First-principles data

InGaZnO4 in the amorphous state, Ga atom (bonded to 4 O; 3.22 Å from the defect) at interstitial H (charge +1; as a hydroxyl; nearest metals Zn at 2.5 Å, Zn at 2.5 Å, In at 2.6 Å, In at 2.8 Å and In at 3.1 Å) by r²SCAN (remark: not checked against measurements; a learned potential made the glass; includes a lasting rearrangement of the glass; without the cell's charged background, about 0.2 eV higher per unit of positive charge; with the core hole its sign may differ) → Ga 1s XPS binding energy shift (initial-state approximation) referenced to the mean of all Ga sites in the defect-free film -0.29 eV, defect-induced initial-state shift in the Ga 1s binding energy of the same atom 0.15 eV